First-principles data

[rigid-ion Morse (force field)] tetragonal Sr2CaTi3O9 (P4/mmm), at 1.5 GPa: average volume per atom = 11.7 Å³/atom